First-principles data

We ran r2SCAN on a substitutional P impurity at the Si site (site 10 of 11) in ordered Sn1.5Si5.5C (space group No. 156) (9.09% P) and found that its average DOS within approximately ±0.4 eV of the Fermi level is 0.188 states/eV per atom.
When the (110) surface of Hf2Nb2CN3 (space group P2/m) (10.7 Å film) is calculated with HSE06, the calculated energy band gap is 0.0 eV.
When Ag2CuSc3Se6 (space group No. 162) is calculated with PBEsol, the formation energy from the elements is -1.1 eV per atom.
We ran HSE06 on a substitutional Be impurity at the Ge site in α-PbO2-type germanium oxide (space group No. 60) (1 in 16) (remark: doubtful: it includes the strain energy of another functional's geometry) and found that its ΔE_sub is 3.8 eV.